DFT results

r2SCAN predicts that one F atom replacing one O atom in amorphous In-Ga-Zn oxide (In:Ga:Zn atomic ratio 10:1:1) (at the oxygen site whose three bonds to indium measured 2.07, 2.10 and 2.16 Å before defect formation) (remark: a learned potential made the glass; not checked against measurements; one site in one model) has a reaction energy ΔE for V_O (charge 0) + ½F2 → filled site (charge +1) with E_F at the conduction band minimum (negative if favourable) of -5.23 eV and a reaction energy ΔE for V_O (charge +2) + ½F2 → filled site (charge +1) with E_F at the conduction band minimum (negative if favourable) of -4.26 eV.
rev-vdW-DF2 gives NH2 adsorbed on Ru(0001) precovered with 7.9 O per nm² (1.02 nm² cell) a nearest-neighbour N_ads–Ru_surf distance of 2.08 angstrom and a longest N–H bond in the adsorbed species of 1.03 angstrom.
r2SCAN+rVV10 gives a pseudomorphic Os overlayer on Ir(110) (2 monolayers) a surface work function of 4.74 eV, a nearest-neighbor distance from the first layer to substrate Ir of 2.77 angstrom, a q_Bader per atom (first layer) of 0.13 e, a size of the outermost atomic layer's Hirshfeld spin moment, per atom of 0.00 Bohr magnetons and an ε_d − E_F (top layer) of -1.72 eV.
r2SCAN predicts that an O atom (bonded to 1 In and 3 Zn; 2.71 Å from the defect) at an O vacancy holding one H (charge +1; as H on metal; the missing O was bonded to 2 Ga and 1 Zn; nearest metals Zn at 2.2 Å, Ga at 2.2 Å, Ga at 2.4 Å, Zn at 2.8 Å and Ga at 3.2 Å) in amorphous InGaZnO4 (remark: such values missed their lab check; a learned potential made the glass) has an oxygen-17 quadrupolar coupling C_Q of -2.86 MHz and an EFG asymmetry parameter η of 0.62.
harmonic transition-state theory on r2SCAN+rVV10//rev-vdW-DF2 predicts that CH3CH2C(O)CHCHCHCH(ads) → CH3CH2C(O)CHCHCCH(ads) + H(ads) on the Mo(110) surface (remark: the same calculation in rev-vdW-DF2 missed its lab check on barriers) has a base-10 logarithm of the forward reaction rate constant in s⁻¹ at 200 °C of 10.2, a base-10 logarithm of the forward reaction rate constant in s⁻¹ at 300 °C of 10.7, a base-10 logarithm of the forward reaction rate constant in s⁻¹ at 400 °C of 11.1 and a log10 k_b (s⁻¹ per site, unit coverages) at 300 °C of 3.6.
DD-r2SCAN predicts that the point defect C(O) in monoclinic HfO2 (3-fold Hf-coordinated O site, mean distance 2.08 Å, total magnetic moment 0 μB for q = +6 and 1 μB for q = +5) (remark: it has rearranged away from the named sites; one charge is never the lowest (negative U); an unsure charge correction) has a total mass-weighted distortion ΔQ (+6/+5) of 3.26 amu^½ Å and a largest shift in atomic position between the relaxed +6 and +5 charge states of 0.27 angstrom.
HSE06 predicts that the V(Si)–B(Si) center in zinc-blende Si0.5Ge0.5 (F-43m) (an ordered alloy, charge 0, spin 1/2, about Cs symmetry, nucleus: Ge with 3 Si at 2.41 to 2.46 Å, 3.7 Å from the atom with the most spin, mean of 2 alike) (remark: rough, as it's sensitive to the k-mesh; the isotropic part lacks core polarization) has a smallest-magnitude principal value of the ⁷³Ge hyperfine tensor of -32.0 MHz, an intermediate-magnitude principal value of the ⁷³Ge hyperfine tensor of -32.8 MHz and a ⁷³Ge A-tensor eigenvalue of largest magnitude of -40.7 MHz.
PBE0-D3(BJ) gives the gas-phase reaction Ir(dmp)3 → Ir(dmp)2 + dmp (dmp: 3-dimethylaminopropyl) a R(Ir-C_LG) in the reactant, LG = leaving group of 2.046 angstrom, a R(Ir-N_LG) in the reactant, LG = leaving group of 2.416 angstrom, a sum of Wiberg-Mayer bond orders to the leaving ligand of 0.96, a QTAIM charge of the leaving ligand in the reactant of -0.22 e and a vertical electronic dissociation energy (unrelaxed fragments) of 450 kJ mol⁻¹.
CCSD(T)//PBE0-D3(BJ) predicts that the gas-phase reaction Ga(OtBu)3 + HF → GaF(OtBu)2 + tBuOH (remark: not checked against measurements) has a reaction enthalpy at 298 K of -12.2 kJ mol⁻¹.
ωB97M-V//ωB97X-D3(BJ) gives the gas-phase dissociative electron attachment e⁻ + InMe(CF3) → InMe⁻ + CF3 (remark: not checked against measurements) a thermochemical reaction threshold ΔE(0 K) of 1.16 eV.
RPBE at r2SCAN's lattice predicts that the point defect N(Si) in beta-N4Si3 (charge state -3, C1 symmetry) (remark: further local modes may be missing) has a nitrogen–nitrogen bond distance (shortest in the defect centre) of 1.478 angstrom.
harmonic transition-state theory on r2SCAN+rVV10//rev-vdW-DF2 gives loss of one H atom from adsorbed CH3CH2CH to the surface, forming CH3CH2C* and H*, on Al-terminated Al3Ti(110) (remark: the same calculation in rev-vdW-DF2 missed its lab check on barriers) a base-10 logarithm of the forward reaction rate constant in s⁻¹ at 200 °C of 8.7, a base-10 logarithm of the forward reaction rate constant in s⁻¹ at 300 °C of 9.5, a base-10 logarithm of the forward reaction rate constant in s⁻¹ at 400 °C of 10.1 and a log10 k_b (s⁻¹ per site, unit coverages) at 300 °C of 10.7.
HSE06 on r2SCAN geometries predicts that a Zn atom (bonded to 4 O; 3.50 Å from the defect) at an O vacancy (charge +2; the missing O was bonded to 1 Ga and 3 Zn; nearest metals Zn at 1.9 Å, Zn at 2.4 Å, Ga at 2.8 Å, Zn at 3.0 Å and Zn at 3.1 Å) in a-In–Ga–Zn–O with cation ratio In:Ga:Zn = 1:3:6 (remark: such values missed their lab check; a learned potential made the glass) has a C_Q(⁶⁷Zn) of 46.4 MHz.
HSE06 gives a Si dangling bond (backed by three Si, a centre of the Pb family) near the interface of SiO2/Si(001) (model 4) (1.3 Å on the silicon side of interface no. 1) (remark: one site in one model) a total spin magnetization in charge state -1 of 0.00 Bohr magnetons, a nearest-neighbor distance of the Si atom, to Si, charge state -1 of 2.335 angstrom and an IAO atomic charge of Si for the defect in charge state -1 of -0.40 e.
r2SCAN-D4/SMD//B3LYP-D4 predicts that the aqueous-phase reaction of OH⁻ with Si(SiH3)2(OH)-SiH3 (Si cluster model) that breaks the Si-Si bond (1 further explicit water, etchant at 1 mol/L, associative path) (remark: this method missed its lab check; with so few waters the separated reactants lie too high, so the etchant seems too reactive) has a relative Gibbs energy of the post-reaction complex (25 °C, separated reactants as zero) of -104.1 kJ mol⁻¹.
B2GP-PLYP-D3(BJ)//ωB97X-D3(BJ) predicts that the GaHCl + F⁺ + 2e⁻ channel in the electron ionization of gas-phase GaHFCl (remark: not checked against measurements) has a thermochemical reaction threshold ΔE(0 K) of 22.82 eV.
r2SCAN+rVV10 gives a single Mo adatom on Ta-substituted W(110) (Ta in 1/4 of the top layer) (remark: the added element's arrangement is assumed) a nearest-neighbor W distance at the lowest-energy site of 2.46 angstrom, a height h at the preferred adsorption site, above the top atom of the clean surface of 1.75 angstrom, a net Bader charge at the lowest-energy adsorption site of -0.16 e and an absolute value of the Hirshfeld-projected spin moment on the adatom, most stable site of 0.00 Bohr magnetons.
harmonic transition-state theory on optB88-vdW//rev-vdW-DF2 gives CH3CHC(O)CHCHCHC* + O* → CH2CHC(O)CHCHCHC* + OH* on Rh(111) (remark: the same calculation in rev-vdW-DF2 missed its lab check on barriers; the barrier may be too low, as DFT didn't follow the whole path) a log10 k_fwd (s⁻¹ per site, unit coverages) at 200 °C of 0.9, a log10 k_fwd (s⁻¹ per site, unit coverages) at 300 °C of 3.0, a log10 k_fwd (s⁻¹ per site, unit coverages) at 400 °C of 4.5 and a log10 k_b (s⁻¹ per site, unit coverages) at 300 °C of 5.1.
HSE06 on r2SCAN geometries predicts that an H atom (nearest O at 0.978 and 2.61 Å; its O has Ga at 1.89 Å (which has 4 O), Ga at 2.11 Å (5 O)) at interstitial H (charge 0; as a hydroxyl; nearest metals Ga at 2.4 Å, Ga at 2.6 Å, Ga at 2.6 Å, Ga at 3.2 Å and Ga at 3.2 Å) in amorphous form of Ga2O3 (remark: not checked against measurements; a learned potential made the glass; this form is never the stable one in HSE06) has an isotropic part of the ¹H hyperfine tensor of -13.2 MHz, a principal value of A(¹H) with the smallest magnitude of 6.4 MHz, an A_mid(¹H) (hyperfine principal value of intermediate magnitude) of -17.8 MHz and an A_max(¹H) (hyperfine principal value of largest magnitude) of -28.1 MHz.
transition-state theory on HSE06-D3(BJ)//r2SCAN+rVV10 predicts that the reaction O-H* + Ru(tmm)(CO)3 → O-Ru(CO)3(tmm·H)* (Ru(tmm)(CO)3 = tricarbonyl(trimethylenemethane)ruthenium) at a full inhibitor layer of butylphosphonic acid (bound by BuPO3H2 + OH* → PC4H10O3* + H2O; 0.7 per nm²) on methylated amorphous SiO2 (a model of SiOCH), with 2.8 Si-CH3 and 1.4 OH per nm² (1.45 nm² cell, gas at 10 Pa) (remark: not checked against measurements; one patch of a glass that a learned potential made; the product can fall back, so it assumes a further step that takes 1 s; the slab may have a lower form; with estimated vibrations) has a log10 of the site-normalised net rate (s⁻¹) at 150 °C, parallel reactions not considered of -14.0, a log10 of the site-normalised net rate (s⁻¹) at 250 °C, parallel reactions not considered of -13.9 and a log10 of the site-normalised net rate (s⁻¹) at 350 °C, parallel reactions not considered of -13.9.
r2SCAN+rVV10//rev-vdW-DF2 gives the reaction Al(iPr-amd)I2* → Al(iPr-amd)I* + I* on Al/Co-terminated CoAl(110) (iPr-amd: N,N'-diisopropylacetamidinate) (remark: the same calculation in rev-vdW-DF2 missed its lab check; the program warned about an electronic state; the slab's lower magnetic state isn't used) a transition-state level on the energy profile, with the gas-phase reactant as zero of -3.65 eV.
HSE06 gives the point defect W(i) in α-Al2O3 (R-3c) (charge-state-specific ground-state geometry) (remark: not checked against measurements) a relaxation volume in charge state +1 with the Fermi level at the valence band maximum of 19.9 Å^3 and a trace of the relaxation volume tensor for q = +1, E_F at the CBM of 28.1 Å^3.
transition-state theory on rev-vdW-DF2//r2SCAN+rVV10 predicts that the reaction Ru(tmm)(CO)3 → Ru(tmm)(CO)2* + CO* (Ru(tmm)(CO)3 = tricarbonyl(trimethylenemethane)ruthenium) on clean TiN(100) surface (1.16 nm² supercell, gas pressure 10 Pa) (remark: this method missed its lab check on sticking probabilities) has an E_a(from adsorbed state, 250 °C) in the Arrhenius rate law of 0.71 eV, a log10(k/s⁻¹) from the adsorbed state at 250 °C of 6.2, a log10 of the back-reaction rate constant in s⁻¹ at 250 °C of 4.6 and a log10 of the site-normalised forward rate (s⁻¹) at 250 °C, reverse step neglected of 0.5.
PBEsol gives Ru_Ir at the Σ5 (310)[001] STGB of CsCl-type IrAl (one segregated atom for every 0.85 nm² of boundary) (remark: not checked against measurements) an E_seg at the most stable segregation site, relative to a substitutional site in bulk IrAl (negative if bound) of 0.29 eV.
rev-vdW-DF2 predicts that the Al3Ni2 (11-20) surface (P-3m1) (axes: 4.0 × 4.0 × 4.9 Å) (remark: not checked against measurements) has a specific surface energy of 1.83 J/m2.
r2SCAN on HSE06 geometries gives interstitial Fe in wurtzite GaN (P63mc) (charge +1, spin 3/2, about C3v symmetry, nucleus: Ga with 4 N at 1.94 to 1.95 Å, 3.83 Å from the atom with the most spin, mean of 3 alike) a ⁶⁹Ga quadrupole coupling constant of -3.76 MHz and a spin density integrated over the atom's Voronoi cell of 0.001 electrons.
CCSD(T)//ωB97X-D3(BJ) gives the gas-phase DEA reaction Si(O)HBr + e⁻ → SiOBr + H⁻ (remark: not checked against measurements) a thermochemical reaction threshold ΔE(0 K) of 2.77 eV.
r2SCAN gives an In atom (bonded to 6 O at 2.08 to 2.26 Å) in amorphous In-Ga-Zn oxide (In:Ga:Zn = 4:2:3) (defect-free, quenched sample 4) (remark: such values missed their lab check, which had only other elements; a learned potential made the glass) a quadrupole coupling constant C_Q of ¹¹⁵In of -155 MHz and an EFG asymmetry parameter η of 0.60.
RPBE//r2SCAN+rVV10 gives the etch step (*Si)2(*SiH)Si(CH3) + H2O(g) → (*Si)2Si(CH3)(OH) + *SiH2 (H2O breaking the Si-Si dimer bond) on Si(100)-2×1 with the dangling bond of every dimer atom saturated by one H (computational cell spanning 1.18 nm² in the surface plane) (remark: not checked against measurements) a ΔE_ads prior to reaction (< 0 when bound) of 0.06 eV and an energy change on forming the product from the separated reactants of 0.01 eV.
HSE06 on r2SCAN geometries predicts that a Ga atom (bonded to 4 O; 3.84 Å from the defect) at an O vacancy holding one H (charge +1; as H on metal; the missing O was bonded to 3 Ga; nearest metals Ga at 1.7 Å, Ga at 2.0 Å, Ga at 2.7 Å, Zn at 3.2 Å and Zn at 3.2 Å) in a-Ga-Zn-O (cation ratio Ga:Zn = 1:1) (remark: such values missed their lab check; a learned potential made the glass) has a ⁷¹Ga QCC (C_Q) of 19.5 MHz.
DD-r2SCAN gives the point defect Cu(Hf) in ordered Hf0.5Zr0.5O2 (Pc) (net spin moment: 4 μB for charge +1, 3 μB for charge 0) (remark: one charge is never the lowest (negative U); the same atoms are lower as another defect; the spin is unsure; the host itself traps this carrier about as well) a donor level (+/0) above E_v of 0.91 eV and a donor level (+/0) below E_c of 5.42 eV.
B3LYP-D4/C-PCM predicts that the third transition state for Si–N bond cleavage by aqueous OH⁻ in the silicon nitride cluster model SiF3-NHSiH3 (3 further explicit waters, etchant at 1 mol/L, associative path; at this point: H transfer) has an internuclear distance of the scissile Si–N bond to the leaving group of 2.008 angstrom and an imaginary frequency (absolute value) of 655 cm-1.